r²SCAN predicts that tetragonal ThNi₂Si₂ (#139) has a formation energy of -0.86 eV atom⁻¹.
r²SCAN gives MgZr2Ir5B2 (P4/mbm) an interband imaginary permittivity ε″ at 0.5 eV of 20, an interband imaginary permittivity ε″ at 0.75 eV of 24, an interband imaginary permittivity ε″ at 1 eV of 18, an interband imaginary permittivity ε″ at 1.25 eV of 16, an interband imaginary permittivity ε″ at 1.5 eV of 20 and an interband imaginary permittivity ε″ at 2 eV of 25.
r2SCAN+rVV10 gives Rb4P3 (Cmcm) an effective mass of electrons along the crystallographic a axis of 0.56 mₑ, an electron effective mass along the c axis of 1.6 mₑ and an electron effective mass along b of 49 mₑ.
r²SCAN gives monoclinic FrLi₅(BO₃)₂ (#15) an energy above the convex hull of 0.0 meV atom⁻¹, a crystal density of 3.76 g/cm3 and an energy of formation including the spin-orbit interaction of -2.358 eV atom⁻¹.
r2SCAN+U gives SrCoSbO5 (C2/c) a net magnetization of 0.00 Bohr magnetons per atom.
r2SCAN+U predicts that ZnMnSiO4 (Cmcm) has an electron density-of-states effective mass of 0.38 mₑ, a N_c at room temperature of 5.8e+18 per cm³, a CB1–CB2 separation within the CBM spin channel of 2.60 eV, a hole mass of 2.0 mₑ, a m*_DOS,h of 3.7 mₑ and a hole effective density of states (Nv) at room temperature of 1.8e+20 per cm³.
r²SCAN gives the 121Sb Mössbauer spectrum of tetragonal Sr₂MnPt₄Sb₃ (#115) a mean isomer shift δ with respect to InSb of 1.78 mm/s.
HSE06 predicts that orthorhombic Fr₃Li₂F₅ (#42) has a calculated E_g^dir of 7.06 eV, a calculated band gap with SOC of 6.52 eV and a calculated lowest direct energy gap with spin–orbit effects of 6.70 eV.
r²SCAN predicts that hexagonal HoIrSn (#189) has a bare conduction-electron plasma energy E_p of 3.54 eV, a smallest eigenvalue of the unscreened plasma frequency tensor of 2.90 eV, a ħω of the lowest plasmon of 16.14 eV, a solar-weighted absorptance of an optically thick sample of 50 %, a daylight transmittance of a 10 nm film of 29 % and a hyperbolic spectral bandwidth Δ(ħω) of 0.00 eV.
r²SCAN predicts that monoclinic SrTi₂F₁₀ (#15) has a stiffness coefficient c11 of 76.5 GPa, a stiffness coefficient c12 of 41.4 GPa, a stiffness coefficient c13 of 53.4 GPa, a stiffness coefficient c22 of 76.2 GPa, a stiffness coefficient c23 of 38.3 GPa and a stiffness coefficient c33 of 82.0 GPa.
HSE06 gives orthorhombic Ca₃GaSb₃ (#62) a calculated E_g^dir of 0.18 eV and a calculated band gap with SOC of 0.00 eV.
r²SCAN gives orthorhombic BaSb₂Xe₅F₂₂ (#69) a formation energy of -1.76 eV atom⁻¹.
r²SCAN predicts that orthorhombic La₃RuN (#62) has a mean imaginary dielectric constant ε₂ due to interband transitions at wavelengths of 800 to 2500 nm of 28.
r²SCAN gives tetragonal Co₃Al₂Si (#123) a number of electrons in occupied 3d states per Co atom of 8.1, a centroid of the occupied Co 3d PDOS (E_F = 0) of -2.17 eV, a number of electrons in occupied 3p states per Al atom of 2.3, a centroid of the occupied Al 3p PDOS (E_F = 0) of -4.58 eV, a number of electrons in occupied 3p states per Si atom of 2.9 and a centroid of the occupied Si 3p PDOS (E_F = 0) of -5.45 eV.
r²SCAN predicts that Ba3PdPt (C2/m) has a plasma frequency ω_p of 1.91 eV, a v_F,rms of 3.34 ×10⁵ m/s, a ρλ of 48.7 ×10⁻¹⁶ Ω m², a minimum plasma energy ħω_p of 1.59 eV, a ħω_p (max) of 2.07 eV and a ρ_0λ along the best axis of 40.8 ×10⁻¹⁶ Ω m².
r²SCAN predicts that orthorhombic SrAg₂TiS₄ (#23) has an electron density-of-states effective mass of 1.8 mₑ, a N_c at room temperature of 6e+19 per cm³, an energy separation to the next conduction band of 0.06 eV, a hole mass of 0.33 mₑ, a m*_DOS,h of 0.34 mₑ and a hole effective density of states (Nv) at room temperature of 5e+18 per cm³.
r2SCAN+rVV10 shifted to the HSE06 gap gives triclinic C₁₂H₁₄N₂O₅ (#2) a long-wavelength refractive index of 1.72, an electronic part of the relative permittivity (ε_el) of 2.97, a refractive index at 589 nm of 1.77, a birefringence Δn at long wavelengths of 0.345, a birefringence (λ = 589 nm) of 0.402 and an Abbe number V_d of 21.
r²SCAN predicts that tetragonal Ca₂Pt₇InP₃ (#119) (remark: metallic, and in good metals electrons carry most of the heat) has a Wiedemann–Franz estimate of κ_e at room temperature of 10 W/m-K, a bulk modulus divided by modulus of rigidity of 3.18, a longitudinal speed of sound of 4.33 km/s, a shear wave velocity of 2.04 km/s, a mean acoustic wave velocity of 2.29 km/s, a Debye temperature θ_D of 265 K and a minimal lattice thermal conductivity (k_min) of 0.70 W/m-K.
r²SCAN predicts that rhombohedral Ba₂Pt₆AsP (#166) has a bulk modulus K of 125 GPa.
r²SCAN predicts that tetragonal Ca₂MgNi₄Ge₃ (#115) has a resistivity–mean free path product along the worst axis of 19.8 ×10⁻¹⁶ Ω m².
r²SCAN gives monoclinic Ag₂MoI₄O₁₄ (#15) a formation energy of -0.63 eV atom⁻¹.
r²SCAN predicts that monoclinic Ca₄PdCu (#15) has an abs(C_Q) for Cu of 10.5 MHz and a position of the highest-frequency peak in the copper NQR spectrum of 5.29 MHz.
r²SCAN predicts that rhombohedral Ca₂Mg₃Zn (#166) has a Ca 3d PDOS at E_F (states/eV/Ca atom) of 0.84 and a Zn 3d PDOS at E_F (states/eV/Zn atom) of 0.004.
r²SCAN gives monoclinic Na₂UHfN₄ (#10) a calculated band gap of 1.09 eV.